Calculated properties

| compound | space group | case | theory | vacuum work function [eV] |
|---|---|---|---|---|
| antiperovskite MgCo3C | Pm-3m | (100) surface, ending in MgCo over Co2C | DFT (r2SCAN) | 4.41 |
| orthorhombic Ga₃Rh₄Co(001) slab | Pmmm, #47 | outermost layer RhGa, subsurface Rh | DFT (r2SCAN) | 4.82 |
| cubic Ir₄Ca₃Ge₄(211) slab | I-43m, #217 | outermost layer IrGe (out of CaIrGe), subsurface 2 Ir | DFT (r2SCAN) | 4.26 |
| monoclinic Pd₇Tb₃P₄(001) slab | C2/m, #12 | outermost layer half a layer of Pd, subsurface Pd and Tb | DFT (r2SCAN) | 3.76 |
| tetragonal Tl₃Pr₅(100) slab | I4/mcm, #140 | outermost layer Pr, subsurface Tl | DFT (r2SCAN) | 3.29 |
| tetragonal Pt₂SmSi₂(001) slab | P4/nmm, #129 | outermost layer half a layer of Sm, subsurface Si | DFT (r2SCAN) | 2.32 |
| orthorhombic SnNi₂Ho₆(011) slab | Immm, #71 | outermost layer Sn, subsurface Ho | DFT (r2SCAN) | 3.56 |
| hexagonal Sc₅Si₃(0001) slab | P6₃/mcm, #193 | outermost layer 2 Sc, subsurface Sc₃Si₃ | DFT (r2SCAN) | 2.38 |
| orthorhombic CuPSe(011) slab | Pnma, #62 | outermost layer CuP, subsurface Se | DFT (r2SCAN) | 5.31 |
| Rh8Zn5B4 | Cmmm | (010) surface, ending in half a plane of Zn over 2 Rh | DFT (r2SCAN) | 4.04 |
| orthorhombic Au₂Mg(010) slab | Cmcm, #63 | outermost layer half a layer of Au, subsurface Mg | DFT (r2SCAN) | 4.21 |
| tetragonal Ni₂HfSi₂(103) slab | I4/mmm, #139 | outermost layer Ni, subsurface Si | DFT (r2SCAN) | 4.50 |
| tetragonal Au₄Ti(101) slab | I4/m, #87 | outermost layer Au, subsurface Au | DFT (r2SCAN) | 5.01 |
| tetragonal RuMnV₂(001) slab | P4/mmm, #123 | outermost layer V, subsurface Mn | DFT (r2SCAN) | 3.35 |
| tetragonal ordered Sr₀.₅Ca₀.₅GaN(110) slab | P4mm, #99 | outermost layer SrCaGa₂N₂, subsurface SrCaGa₂N₂ | DFT (r2SCAN) | 3.05 |
| tetragonal AlGa₄Fe(001) slab | I4/mcm, #140 | outermost layer half a layer of Al, subsurface 2 Ga | DFT (r2SCAN) | 4.18 |